Computed values

Task: estimate the RPBE result for the (100) surface of rock-salt TiN in Fm-3m (slab: large).
Answer: adsorption energy of H by RPBE 0.40 eV